Ti2TlC (P63/mmc): theory against experiment

Density
- calculated, r2SCAN+rVV10: 8.57 g/cm³
- calculated, GGA-PBEsol: 8.69 g/cm³
- calculated, r²SCAN: 8.49 g/cm³
- expt.: 8.59 g/cm³ (X-ray diffraction)
- expt.: 8.63 g/cm³ (theoretical density from lattice parameters)

Lattice constant c
- calculated, r²SCAN: 14.12 Å
- expt.: 13.98 Å (Cr2AlC type (H-phase))

Lattice constant a
- calculated, r²SCAN: 3.164 Å
- expt.: 3.15 Å (MAX phase)
- expt.: 3.158 Å (Cr2AlC type (H-phase))